Task: estimate the DFT-r2SCAN result for Rh1 Ru2 Ta1 (No. 123).
Answer: density of states within about 0.2 eV of the Fermi level 0.919 states/eV per atom, mean Fermi velocity 4.853 10⁵ m/s, shear modulus (Hill average) 146.6 GPa, Young's modulus (Hill average) 377.3 GPa, elastic constant C11 418.7 GPa and elastic constant C12 235.1 GPa

Task: estimate the DFT-r2SCAN result for Al1 N2 Ti1 (No. 129).
Answer: density of states within about 0.2 eV of the Fermi level 0.183 states/eV per atom